Within r²SCAN+rVV10, triclinic thallium silver tin bromide (TlAg2SnBr8) in P-1 is found to have an average electron effective mass of 2.90 m_e.
C6H4FeN3O4S in P-1 was studied in r²SCAN+rVV10, where its average electron effective mass equals 19.00 m_e.
Within r²SCAN+rVV10, trigonal IMgTeTl in P3m1 is found to have an average electron effective mass of 0.43 m_e.
Within r2SCAN, triclinic AsBiO5Sr in P-1 is found to have an average electron effective mass of 0.80 m_e.
monoclinic As3GeSi2 in C2/m was studied in r²SCAN+rVV10, where its average electron effective mass equals 0.35 m_e.
Within r2SCAN, Cu2GaSbS4 in Pmn21 is found to have an average electron effective mass of 0.57 m_e.
Within r²SCAN+rVV10, cubic francium potassium lutetium chloride (Fr2KLuCl6) in Fm-3m is found to have an average electron effective mass of 0.38 m_e.
Within r²SCAN+rVV10, AcMgSnBr in R-3m is found to have an average electron effective mass of 0.52 m_e.
Within r2SCAN, trigonal GeMgO6W in P-31c is found to have an average electron effective mass of 0.86 m_e.
tetragonal AsCeO4 in I41/amd was studied in r²SCAN+U, where its average electron effective mass equals 9.90 m_e.
Within r²SCAN+U+rVV10, orthorhombic Br2ClV in Cmcm is found to have an average electron effective mass of 7.70 m_e.
Within r²SCAN+rVV10, CsHoGeSe3 in P21/m is found to have an average electron effective mass of 0.44 m_e.
Within r2SCAN, tetragonal cesium potassium rhodium oxide (CsK2RhO4) in I-42m is found to have an average electron effective mass of 7.00 m_e.
monoclinic AmCr2La3O12V2 in P2 was studied in r²SCAN+U, where its average electron effective mass equals 42.00 m_e.
rhombohedral cesium sodium bismuth bromide (CsNa2BiBr6) in R3 was studied in r²SCAN+rVV10, where its average electron effective mass equals 3.30 m_e.
monoclinic AlAsO6Zn2 in C2/c was studied in r2SCAN, where its average electron effective mass equals 0.32 m_e.